indium gallium oxide (amorphous, 1 In per 5 Ga), O atom (bonded to 2 In and 1 Ga; to 2 In and 2 Ga without the defect; 2.93 Å from the defect) at an O vacancy (charge 0; the missing O was bonded to 4 Ga; nearest metals Ga at 1.3 Å, Ga at 1.6 Å, Ga at 2.3 Å, Ga at 2.3 Å and Ga at 3.4 Å) by HSE06 on r²SCAN geometries (remark: such values missed their lab check; a learned potential made the glass) => ¹⁷O C_Q 3.38 MHz
amorphous Ga2O3, O atom (bonded to 3 Ga at 1.86 to 1.91 Å) (the higher in coupling of 2 such), defect-free, quenched sample 2 by LAK on r²SCAN geometries (remark: such values missed their lab check; a learned potential made the glass) => ¹⁷O C_Q 5.63 MHz